Computed values

Calculations on HfTa2Pt2S10 [C2/m] (+1.5% biaxial strain in the (100) plane) with r2SCAN+D3(BJ) yield an atomic volume of 20.5 Å3/atom.